Simulation summary

The reaction [C4H9S]* + WCl5 → Cl* + [C4H9S]WCl4 at a full inhibitor layer of butanethiol (bound by BuSH → C4H9S* + ½ H2; 5.6 per nm²), less one molecule per cell, on bare (100) face of TiN (1.78 nm² cell) was studied in r²SCAN+rVV10 (remark: not checked against measurements; from a constrained structure, not a true saddle; the reference layer relaxed to a lower form; the top may be a constrained point on the way into the layer), where its TS energy relative to separated reactants equals -0.01 eV.
Within optB88-vdW//r²SCAN+rVV10, the reaction Ru(EtCp)* + H2 → RuH* + EtCpH on amorphous Ta2O5 with 4.7 OH per nm², carrying the product of O-H* + Ru(EtCp)2 → O-Ru(EtCp)* + EtCpH (1.27 nm² cell) (remark: not checked against measurements; a lower path may exist; one patch of a glass that a learned potential made; the saddle covers only part of the step; the slab has a lower form) is found to have a TS energy relative to separated reactants of 0.88 eV.
The reaction Si-CH3 + NH3 → Si-NH2 + CH4 of one molecule with one Si-CH3 bond in low-k organosilicate glass (SiCOH) with a 2:3 CH3:Si ratio (Si₂₇C₁₈O₄₅H₅₄ supercell) (at one 1.84 Å bond picked as typical, with the attacked Si bonded to 3 O and 1 C, and the leaving C to 3 H and 1 Si at angles of 109°, 110° and 113° to the bond) was studied in r²SCAN+rVV10 (remark: barely checked against measurements; the glass is a bond-switching model; probably about 0.2 eV too low, to judge by coupled cluster on molecules), where its transition state energy ETS (referenced to the free gas and pristine glass) equals 2.23 eV and its energy barrier relative to the most stable pre-reaction complex at the bond equals 2.53 eV.
Within optB88-vdW//r²SCAN+rVV10, the reaction HfCl4 → HfCl3* + Cl* at a full inhibitor layer of butylphosphonic acid (bound by BuPO3H2 → PC4H10O3* + ½ H2; 5.4 per nm²), less one molecule per cell, on clean copper (111) surface (1.48 nm² cell) (remark: not checked against measurements; from a constrained structure, not a true saddle; the inhibitors move aside, over an unknown barrier; the reference layer relaxed to a lower form; the top may be a constrained point on the way into the layer) is found to have a TS energy relative to separated reactants of 0.34 eV and a shift of the transition-state energy by the inhibitor, inhibited less uninhibited surface, each at its best site of 1.05 eV.
Within ωB97M-V//r²SCAN+rVV10, the reaction SiH2Cl2 → SiH2Cl* + Cl* on a-Al₂O₃ slab with 7.2 surface OH per nm² (1.11 nm² cell) (remark: r2SCAN+rVV10 missed its lab check on barriers; one patch of a glass that a learned potential made; other bonds change too; the slab has a lower form) is found to have a TS energy relative to separated reactants of -0.67 eV.
Within rev-vdW-DF2 on r²SCAN+rVV10 geometries, the reaction Si-N + NH3 → Si-NH2 + H-N of one molecule with one Si-N bond in silicon-rich amorphous SiN:H containing 13 at.% hydrogen (modeled as Si₅₂N₅₆H₁₆) (at one 1.78 Å bond picked for a low transition state, with the attacked Si bonded to 3 N and 1 Si, and the leaving N to 3 Si at angles of 103° and 113° to the bond) (remark: barely checked against measurements; the glass is a bond-switching model; probably about 0.2 eV too low, to judge by coupled cluster on molecules) is found to have a transition state energy ETS (referenced to the free gas and pristine glass) of 0.14 eV and an energy barrier relative to the most stable pre-reaction complex at the bond of 1.01 eV.
The reaction TaCl5 → TaCl4* + Cl* at a full inhibitor layer of (dimethylamino)trimethylsilane (bound by SiMe3(NMe2) → SiC5H14N* + ½ H2; 2.0 per nm²) on clean molybdenum (110) surface (1.54 nm² cell) was studied in rev-vdW-DF2//r²SCAN+rVV10 (remark: not checked against measurements; the inhibitors move aside, over an unknown barrier; the top may be a constrained point on the way into the layer), where its TS energy relative to separated reactants equals -0.48 eV.
Within HSE06-D3(BJ)//r²SCAN+rVV10, the reaction Ru(dmbd)(CO)3 → Ru(dmbd)(CO)2* + CO (Ru(dmbd)(CO)3 = tricarbonyl(2,3-dimethylbutadiene)ruthenium) at a full inhibitor layer of bis(dimethylamino)dimethylsilane (bound by SiMe2(NMe2)2 + H* → SiC4H12N* + C2H7N; 0.7 per nm²) on methylated amorphous SiO2 (a model of SiOCH), with 2.8 Si-CH3 and 1.4 OH per nm² (1.45 nm² cell) (remark: not checked against measurements; from a constrained structure, not a true saddle; one patch of a glass that a learned potential made; the constraint may raise the top; the slab may have a lower form; the true top may be higher) is found to have a TS energy relative to separated reactants of 2.28 eV, an activation barrier relative to the adsorbed state of 2.94 eV and a shift of the transition-state energy by the inhibitor, inhibited less uninhibited surface, each at its best site of 1.32 eV.
The reaction Zr-O + H2O → Zr-OH + H-O of one molecule with one Zr-O bond in amorphous ZrO2 (at one 2.05 Å bond picked as typical, with the attacked Zr bonded to 7 O, and the leaving O to 3 Zr at angles of 98° and 140° to the bond) was studied in r²SCAN+rVV10 (remark: barely checked against measurements; a learned potential made the glass; other bonds change too; probably about 0.2 eV too low, to judge by coupled cluster on molecules; the search is unsure in glasses with a metal; the attacked bond doesn't fully break), where its transition state energy ETS (referenced to the free gas and pristine glass) equals 1.58 eV and its energy barrier relative to the most stable pre-reaction complex at the bond equals 0.16 eV.
Within PBE0-D3(BJ) on r²SCAN+rVV10 geometries, the reaction Si-O + HF → Si-F + H-O of one molecule with one Si-O bond in carbon-doped oxide (SiCOH) with one CH3 per Si (amorphous Si₂₂C₂₂O₃₃H₆₆ model) (at one 1.62 Å bond picked as typical, with the attacked Si bonded to 3 O and 1 C, and the leaving O to 2 Si at an angle of 150° to the bond) (remark: barely checked against measurements; the glass is a bond-switching model; probably about 0.2 eV too low, to judge by coupled cluster on molecules) is found to have a transition state energy ETS (referenced to the free gas and pristine glass) of 1.00 eV and an energy barrier relative to the most stable pre-reaction complex at the bond of 1.44 eV.
Within r²SCAN+rVV10, the reaction HfCp(OMe)3 → Hf(C5H5)(OMe)2* + OMe* (HfCp(OMe)3 = (cyclopentadienyl)trimethoxohafnium) at a full inhibitor layer of acetylacetone (enol) (bound by Hacac → C5H7O2* + ½ H2; 2.7 per nm²) on bare W(110) (1.48 nm² cell) (remark: not checked against measurements) is found to have a TS energy relative to separated reactants of 1.69 eV, an activation barrier relative to the adsorbed state of 2.36 eV, a shift of the transition-state energy by the inhibitor, inhibited less uninhibited surface, each at its best site of 5.00 eV and a final-state energy with products adsorbed, relative to reactants at infinite separation of 0.43 eV.
Within optB88-vdW//r²SCAN+rVV10, the reaction [C5H7O2]* + TiCl4 → Cl* + [C5H7O2]TiCl3 at a full inhibitor layer of acetylacetone (enol) (bound by Hacac + NH2* → C5H7O2* + NH3; 3.4 per nm²), less one molecule per cell, on a-Si₃N₄ with 4.3 NH₂/nm² and 4.3 NH/nm² (1.16 nm² cell) (remark: not checked against measurements; its edge-sharing tetrahedra may be unusually reactive; one patch of a glass that a learned potential made; the slab has a lower form) is found to have a TS energy relative to separated reactants of 1.43 eV, an activation barrier relative to the adsorbed state of 2.57 eV, a final-state energy with products adsorbed, relative to reactants at infinite separation of -0.09 eV and a ΔE_rxn (separated reactants → separated products) of -0.02 eV.
Within r²SCAN+rVV10, the reaction O-[C3H9Si]* + Hf(MeCp)2Me2 → O-Hf(MeCp)2Me* + [C3H9Si]Me (Hf(MeCp)2Me2 = dimethylbis(methylcyclopentadienyl)hafnium) at a full inhibitor layer of (dimethylamino)trimethylsilane (bound by SiMe3(NMe2) + H* → SiC3H9* + C2H7N; 2.5 per nm²) on amorphous HfO2 with 6.7 OH per nm² (1.19 nm² cell) (remark: not checked against measurements; from a constrained structure, not a true saddle; one patch of a glass that a learned potential made) is found to have a TS energy relative to separated reactants of 3.00 eV and an activation barrier relative to the adsorbed state of 3.74 eV.
Within r²SCAN+rVV10, the reaction Si-O + HF → Si-F + H-O of one molecule with one Si-O bond in low-k organosilicate glass (SiCOH) with a 1:3 CH3:Si ratio (Si₃₀C₁₀O₅₅H₃₀ supercell) (lowest found in a search over such bonds) (remark: barely checked against measurements; the glass is a bond-switching model; probably about 0.2 eV too low, to judge by coupled cluster on molecules) is found to have a transition state energy ETS (referenced to the free gas and pristine glass) of 0.51 eV.
Within r²SCAN+rVV10, the reaction O-H* + HfCl4 → O-HfCl3* + HCl at a full inhibitor layer of bis(dimethylamino)dimethylsilane (bound by SiMe2(NMe2)2 + H* → SiC4H12N* + C2H7N; 2.0 per nm²), less one molecule per cell, on a-TiO₂ slab with 4.1 surface OH per nm² (1.46 nm² cell) (remark: not checked against measurements; from a constrained structure, not a true saddle; one patch of a glass that a learned potential made) is found to have a TS energy relative to separated reactants of -1.35 eV, an activation barrier relative to the adsorbed state of 0.36 eV and a shift of the transition-state energy by the inhibitor, inhibited less uninhibited surface, each at its best site of 0.13 eV.
Within r²SCAN on r²SCAN+rVV10 geometries, the reaction Si-O + HCl → Si-Cl + H-O of one molecule with one Si-O bond in a-Si₂N₂O (at one 1.64 Å bond picked as typical, with the attacked Si bonded to 1 O and 3 N, and the leaving O to 2 Si at an angle of 126° to the bond) (remark: barely checked against measurements; a learned potential made the glass; probably about 0.2 eV too low, to judge by coupled cluster on molecules) is found to have a transition state energy ETS (referenced to the free gas and pristine glass) of 3.32 eV and an energy barrier relative to the most stable pre-reaction complex at the bond of 3.01 eV.
The reaction CoCp2 → C10H9Co* + H* (by C-H scission; CoCp2 = bis(cyclopentadienyl)cobalt) at a full inhibitor layer of (dimethylamino)trimethylsilane (bound by SiMe3(NMe2) → SiC5H14N* + ½ H2; 2.0 per nm²) on bare Co(0001) (1.47 nm² cell) was studied in r²SCAN+rVV10 (remark: not checked against measurements; the inhibitors move aside, over an unknown barrier), where its TS energy relative to separated reactants equals -0.06 eV, its activation barrier relative to the adsorbed state equals 0.66 eV and its shift of the transition-state energy by the inhibitor, inhibited less uninhibited surface, each at its best site equals 0.94 eV.
The reaction [C6H15O3Si]* + RuCp2 → C5H5* + [C6H15O3Si]Ru(C5H5)* (RuCp2 = bis(cyclopentadienyl)ruthenium) at a full inhibitor layer of trimethoxy(propyl)silane (bound by Si(nPr)(OMe)3 → SiC6H15O3* + ½ H2; 1.9 per nm²) on bare Ru(0001) (1.57 nm² cell) was studied in r²SCAN+rVV10 (remark: not checked against measurements; a structure isn't fully relaxed; from a constrained structure, not a true saddle), where its TS energy relative to separated reactants equals 3.91 eV and its activation barrier relative to the adsorbed state equals 4.64 eV.
The reaction Hf-O + H2O → Hf-OH + H-O of one molecule with one Hf-O bond in amorphous Hf2Si2O5N2 (mean over 3 typical bonds) was studied in r²SCAN+rVV10 (remark: barely checked against measurements; a learned potential made the glass; probably about 0.2 eV too low, to judge by coupled cluster on molecules; the search is unsure in glasses with a metal; many such bonds gave no path; at some sites the attacked bond doesn't fully break; a higher saddle may lie on the way; at some sites a higher saddle may lie on the way), where its transition state energy ETS (referenced to the free gas and pristine glass) equals 0.99 eV.
The reaction [C4H9O3P]H* + MoO2Cl2 → [C4H9O3P]MoO2Cl* + HCl at a full inhibitor layer of butylphosphonic acid (bound by BuPO3H2 + OH* → PC4H10O3* + H2O; 3.4 per nm²) on amorphous MoO₃ with an OH density of 4.1 nm⁻², as a model of native Mo oxide (1.46 nm² cell) was studied in optB88-vdW//r²SCAN+rVV10 (remark: not checked against measurements; from a constrained structure, not a true saddle; one patch of a glass that a learned potential made), where its TS energy relative to separated reactants equals -0.28 eV and its activation barrier relative to the adsorbed state equals 0.45 eV.
Within r²SCAN on r²SCAN+rVV10 geometries, the reaction Si-H + HBr → Si-Br + H2 of one molecule with one Si-H bond in a-SiCN:H with 39 at.% H (modeled as Si₃₆N₂₂C₂₈H₅₄) (at one 1.49 Å bond picked as typical, with the attacked Si bonded to 2 H and 2 C, and the leaving H to 1 Si) (remark: barely checked against measurements; the glass is a bond-switching model; probably about 0.2 eV too low, to judge by coupled cluster on molecules) is found to have a transition state energy ETS (referenced to the free gas and pristine glass) of 1.30 eV and an energy barrier relative to the most stable pre-reaction complex at the bond of 1.38 eV.
The reaction Si-C + HF → Si-F + H-C of one molecule with one Si-C bond in amorphous Si₄₂C₁₀O₆₄ cell representing H-free SiOC with 9 at.% C (at one 1.89 Å bond picked as typical, with the attacked Si bonded to 2 O and 2 C, and the leaving C to 4 Si at angles of 82°, 112° and 120° to the bond) was studied in r²SCAN on r²SCAN+rVV10 geometries (remark: barely checked against measurements; the glass is a bond-switching model; probably about 0.2 eV too low, to judge by coupled cluster on molecules), where its transition state energy ETS (referenced to the free gas and pristine glass) equals 2.03 eV and its energy barrier relative to the most stable pre-reaction complex at the bond equals 2.26 eV.
Within optB88-vdW//r²SCAN+rVV10, the reaction Hf(NMe2)4 → Hf(NMe2)3* + NMe2* (Hf(NMe2)4 = tetrakis(dimethylamido)hafnium) at a full inhibitor layer of trimethoxy(propyl)silane (bound by Si(nPr)(OMe)3 → SiC6H15O3* + ½ H2; 1.8 per nm²) on clean platinum (111) surface (1.67 nm² cell) (remark: not checked against measurements; an unconfirmed saddle) is found to have a TS energy relative to separated reactants of -0.06 eV, an activation barrier relative to the adsorbed state of 0.95 eV and a shift of the transition-state energy by the inhibitor, inhibited less uninhibited surface, each at its best site of 2.61 eV.
Within optB88-vdW//r²SCAN+rVV10, the reaction [C2H5O]* + HfCl4 → Cl* + [C2H5O]HfCl3 at a full inhibitor layer of ethanol (bound by EtOH → C2H5O* + H*; 5.1 per nm²) on clean (001) surface of C54-type TiSi₂ (1.57 nm² cell) (remark: not checked against measurements; the slab has a lower form) is found to have a TS energy relative to separated reactants of 0.37 eV, an activation barrier relative to the adsorbed state of 0.83 eV, a final-state energy with products adsorbed, relative to reactants at infinite separation of 0.34 eV and a ΔE_rxn (separated reactants → separated products) of 0.25 eV.
Within HSE06-D3(BJ)//r²SCAN+rVV10, the reaction NH3(g) → NH2* + H* (dissociative adsorption) at the two atoms of one dimer (bare Ge and bare Ge) on clean Si(001)-(2×1) surface (2.36 nm² cell) (remark: r2SCAN+rVV10 missed its lab check on barriers) is found to have a transition state energy with respect to the isolated reactants of 0.22 eV and a reverse reaction barrier of 1.22 eV.
The reaction Si-C + H2 → Si-H + H-C of one molecule with one Si-C bond in SiOCN glass (H atomic fraction 11%, model stoichiometry Si₄₀O₄₀N₁₈C₁₀H₁₄) (at one 1.99 Å bond picked for a low transition state, with the attacked Si bonded to 2 O, 1 N and 1 C, and the leaving C to 4 Si at angles of 101°, 109° and 119° to the bond) was studied in PBE0-D3(BJ) on r²SCAN+rVV10 geometries (remark: barely checked against measurements; the glass is a bond-switching model; other bonds change too; probably about 0.2 eV too low, to judge by coupled cluster on molecules), where its transition state energy ETS (referenced to the free gas and pristine glass) equals 1.79 eV and its energy barrier relative to the most stable pre-reaction complex at the bond equals 1.95 eV.
The reaction Si-O + H2O → Si-OH + H-O of one molecule with one Si-O bond in OSG (SiCOH) with a Si-CH₂-Si to Si-O-Si ratio of 1:3 (Si₃₂C₁₆O₄₈H₃₂ cell) (mean over 3 typical bonds) was studied in r²SCAN+rVV10 (remark: barely checked against measurements; the glass is a bond-switching model; probably about 0.2 eV too low, to judge by coupled cluster on molecules), where its transition state energy ETS (referenced to the free gas and pristine glass) equals 1.41 eV and its energy barrier relative to the most stable pre-reaction complex at the bond equals 1.93 eV.
The reaction O-H* + HfCl4 → O-HfCl3* + HCl at a full inhibitor layer of aniline (bound by aniline + OH* → C6H6N* + H2O; 4.3 per nm²), less one molecule per cell, on a-InGaZnO₄ slab with 6.9 surface OH per nm² (1.16 nm² cell) was studied in r²SCAN+rVV10 (remark: not checked against measurements; from a constrained structure, not a true saddle; one patch of a glass that a learned potential made; the slab has a lower form), where its TS energy relative to separated reactants equals -0.28 eV, its activation barrier relative to the adsorbed state equals 0.98 eV and its shift of the transition-state energy by the inhibitor, inhibited less uninhibited surface, each at its best site equals 1.54 eV.